BeSnAs2 (beryllium tin arsenide) [#160] was studied in DFT-PBE, where its lowest optical phonon at the zone centre (negative if imaginary) equals 59.32 cm⁻¹.

Within DFT-PBEsol, MnPdTe2 (manganese palladium telluride) [#164] is found to have a lowest optical phonon at the zone centre (negative if imaginary) of 77.48 cm⁻¹.

Within PET-MAD-S 1.6+D3(BJ) (machine-learned potential), Ga3In3Se4Te2 [#8] is found to have a lowest optical phonon at the zone centre (negative if imaginary) of 40.61 cm⁻¹.

Within MACE-MPA-0 (machine-learned potential), CrCS [#31] (remark: doubtful: it relaxed to a cell whose proportions differ from the given one's by over 8%) is found to have a lowest optical phonon at the zone centre (negative if imaginary) of 139.0 cm⁻¹.